Computed values

Task: estimate the r2SCAN + T-matrix and Boltzmann transport result for a F_C center in β-SiC (1×10²⁰ cm⁻³ of defects in the +3 charge state, neglecting phonon-carrier scattering) (remark: this method missed its lab check on dopants that give free carriers; rough, as a distortion around the defect is nearly unstable).
Answer: κL (300 K, defect mass perturbation only) 487 W/(m·K)

Task: estimate the PBEsol (partly with r2SCAN force constants) + T-matrix and Boltzmann transport result for a Sn_As center in cubic GaAs (1×10²⁰ cm⁻³ of defects in the -1 charge state, neglecting phonon-carrier scattering) (remark: the same calculation in r2SCAN missed its lab check on dopants that give free carriers).
Answer: κL (300 K, defect mass perturbation only) 32.1 W/(m·K)

Q: What does r2SCAN + T-matrix and Boltzmann transport give for a Sn_Al center in wurtzite AlN (space group P6₃mc) (direction-averaged, q = +1, n_def = 1e20 cm⁻³, carrier-phonon scattering not included) (remark: this method missed its lab check on dopants that give free carriers; the defect's scattering is probably a little low)?
A: The LTC at room temperature with a 20 nm boundary MFP is 29.5 W/(m·K), the LTC at room temperature with a 100 nm boundary MFP is 60.5 W/(m·K) and the LTC at room temperature with a 1000 nm boundary MFP is 92.5 W/(m·K).

Task: estimate the r2SCAN + T-matrix and Boltzmann transport result for a Cr_Si center in zinc blende Ge₀.₅Si₀.₅ (1×10²⁰ neutral defects per cm³, each with 2 unpaired electrons, host modeled as ordered) (remark: this method missed its lab check; leaves out scattering by the defect's spin or reorientation; the real, disordered material conducts heat much less well).
Answer: κL (300 K, defect mass perturbation only) 112 W/(m·K) and κL (300 K, defect IFC perturbation only) 53.4 W/(m·K)

Task: estimate the r2SCAN + T-matrix and Boltzmann transport result for a Sn_Ga center in corundum-type Ga₂O₃ (direction-averaged, q = +1, n_def = 1e20 cm⁻³, carrier-phonon scattering not included) (remark: this method missed its lab check on dopants that give free carriers; the defect's scattering is probably a little low).
Answer: LTC at room temperature with a 20 nm boundary MFP 5.78 W/(m·K), LTC at room temperature with a 100 nm boundary MFP 8.94 W/(m·K) and LTC at room temperature with a 1000 nm boundary MFP 13.2 W/(m·K)

Task: estimate the PBEsol (partly with r2SCAN force constants) + T-matrix and Boltzmann transport result for a Liᵢ center in wurtzite ZnO (charge state +1, free-carrier scattering neglected, directionally averaged) (remark: the same calculation in r2SCAN missed its lab check on dopants that give free carriers; the defect's scattering is probably a little low).
Answer: κ_lat(300 K) at a defect concentration of 1×10¹⁷ cm⁻³ 46.4 W/(m·K), κ_lat(300 K) at a defect concentration of 1×10¹⁸ cm⁻³ 46.2 W/(m·K), phonon contribution to the thermal conductivity at room temperature with 1 × 10¹⁹ defects per cm³ 44.9 W/(m·K), lattice heat conductivity for 1 × 10²⁰ defects per cubic centimetre at room temperature 36.1 W/(m·K) and κL at room temperature with 1 × 10²¹ defects/cm³ 18.4 W/(m·K)

Q: What does r2SCAN + T-matrix and Boltzmann transport give for interstitial Na in α-Al2O3 (space group R-3c) (charge +1, no free-carrier scattering, 1e20 defects/cm³, averaged over directions) (remark: this method missed its lab check on dopants that give free carriers; the defect's scattering is probably a little low)?
A: The LTC at room temperature with a 20 nm boundary MFP is 11.4 W/(m·K), the LTC at room temperature with a 100 nm boundary MFP is 18.9 W/(m·K) and the LTC at room temperature with a 1000 nm boundary MFP is 28.5 W/(m·K).

Task: estimate the PBEsol (partly with r2SCAN force constants) + T-matrix and Boltzmann transport result for a Sb_Mg center in periclase (MgO) (1×10²⁰ cm⁻³ of defects in the +1 charge state, neglecting phonon-carrier scattering) (remark: the same calculation in r2SCAN missed its lab check on dopants that give free carriers).
Answer: κL (300 K, defect mass perturbation only) 43.8 W/(m·K)

Q: What does r2SCAN + T-matrix and Boltzmann transport give for a C_N center in β-Si₃N₄ (N position 2c on the triad axis, defect charge -1, n_defect = 1 × 10²⁰ cm⁻³, carrier–phonon scattering omitted) (remark: this method missed its lab check on dopants that give free carriers; the defect's scattering is probably a little low; the change in the bonds probably reaches beyond the atoms calculated; this method makes the pure crystal's conductivity far too high)?
A: The 300 K lattice thermal conductivity k⊥c is 128 W/(m·K) and the κL ∥ c at room temperature is 286 W/(m·K).

Q: What does r2SCAN + T-matrix and Boltzmann transport give for Ag on Ga's site in wurtzite GaN (space group P63mc) (charge -2, no free-carrier scattering, 1e20 defects/cm³) (remark: this method missed its lab check on dopants that give free carriers; the defect's scattering is probably a little low)?
A: The 300 K lattice thermal conductivity k⊥c is 91.7 W/(m·K) and the κL ∥ c at room temperature is 90.4 W/(m·K).

Q: What does HSE06 (partly with r2SCAN force constants) + T-matrix and Boltzmann transport give for N on P's site in zinc-blende BP (space group F-43m) (neutral, 1e20 defects/cm³) (remark: the same calculation in r2SCAN missed its lab check)?
A: The κL (300 K, defect mass perturbation only) is 419 W/(m·K) and the κL (300 K, defect IFC perturbation only) is 446 W/(m·K).

Task: estimate the PBEsol (partly with r2SCAN force constants) + T-matrix and Boltzmann transport result for C on N's site in BN (space group F-43m) (charge -1, no free-carrier scattering) (remark: the same calculation in r2SCAN missed its lab check on dopants that give free carriers; the defect's scattering is probably a little low).
Answer: κ_lat(300 K) at a defect concentration of 1×10¹⁷ cm⁻³ 869 W/(m·K), κ_lat(300 K) at a defect concentration of 1×10¹⁸ cm⁻³ 869 W/(m·K), phonon contribution to the thermal conductivity at room temperature with 1 × 10¹⁹ defects per cm³ 867 W/(m·K), lattice heat conductivity for 1 × 10²⁰ defects per cubic centimetre at room temperature 852 W/(m·K) and κL at room temperature with 1 × 10²¹ defects/cm³ 746 W/(m·K)

Task: estimate the PBEsol (partly with r2SCAN force constants) + T-matrix and Boltzmann transport result for a Zn-on-B substitution in cubic boron arsenide (space group F-43m, #216) (charge -1, no free-carrier scattering, 1e20 defects/cm³) (remark: the same calculation in r2SCAN missed its lab check on dopants that give free carriers).
Answer: κL (300 K, defect mass perturbation only) 266 W/(m·K) and κL (300 K, defect IFC perturbation only) 205 W/(m·K)

Q: What does PBEsol (partly with r2SCAN force constants) + T-matrix and Boltzmann transport give for Er on Zn's site in ZnInGaO4 (space group R3m) (ordered model, charge +1, no free-carrier scattering, 1e20 defects/cm³, averaged over directions) (remark: the same calculation in r2SCAN missed its lab check on dopants that give free carriers; the real, disordered material conducts heat much less well)?
A: The κL (300 K, defect mass perturbation only) is 18.8 W/(m·K).

Task: estimate the HSE06 (partly with r2SCAN force constants) + T-matrix and Boltzmann transport result for an As_C center in diamond (C) (1×10²⁰ cm⁻³ of defects in the +1 charge state, neglecting phonon-carrier scattering) (remark: the same calculation in r2SCAN missed its lab check on dopants that give free carriers; from a small supercell, whose images affect the defect strongly).
Answer: LTC at room temperature with a 20 nm boundary MFP 64.7 W/(m·K), LTC at room temperature with a 100 nm boundary MFP 177 W/(m·K) and LTC at room temperature with a 1000 nm boundary MFP 341 W/(m·K)

Q: What does PBEsol (partly with r2SCAN force constants) + T-matrix and Boltzmann transport give for As on Ge's site in rutile GeO2 (space group P42/mnm) (charge +1, no free-carrier scattering, 1e20 defects/cm³) (remark: the same calculation in r2SCAN missed its lab check on dopants that give free carriers; the defect's scattering is probably a little low; the change in the bonds probably reaches beyond the atoms calculated)?
A: The 300 K lattice thermal conductivity k⊥c is 35.8 W/(m·K) and the κL ∥ c at room temperature is 58.5 W/(m·K).

Q: What does r2SCAN + T-matrix and Boltzmann transport give for a W_In center in bixbyite In₂O₃ (space group Ia-3) (+3 charge state on the C2 indium site, excluding phonon scattering by free carriers) (remark: this method missed its lab check on dopants that give free carriers; the defect's scattering is probably a little low)?
A: The κ_lat(300 K) at a defect concentration of 1×10¹⁷ cm⁻³ is 13.4 W/(m·K), the κ_lat(300 K) at a defect concentration of 1×10¹⁸ cm⁻³ is 13.4 W/(m·K), the phonon contribution to the thermal conductivity at room temperature with 1 × 10¹⁹ defects per cm³ is 13.0 W/(m·K), the lattice heat conductivity for 1 × 10²⁰ defects per cubic centimetre at room temperature is 10.7 W/(m·K) and the κL at room temperature with 1 × 10²¹ defects/cm³ is 6.09 W/(m·K).